First-principles data

When the (11-20) surface of Ba2HF3 (space group R3m) (8.7 Å film) is calculated with GGA-PBEsol, the E_vac − E_VBM is 4.06 eV. When a (001)-oriented surface of potassium fluoride (KF) (space group Fm-3m) (t_film = 10.8 Å) is calculated with GGA-PBEsol, the E_vac − E_VBM is 6.02 eV. When KF (Fm-3m) is measured, the ionisation energy is 10.44 eV (photoelectric threshold). We ran RPBE on a (100)-oriented S2Se3TeZn6 surface (space group C2) (t_film = 17.9 Å) and found that its E_vac − E_VBM is 5.40 eV. We ran r2SCAN meta-GGA on a free-standing 2D crystal of ordered GaSe0.5S0.5 (remark: doubtful) and found that its E_vac − E_VBM is 6.25 eV.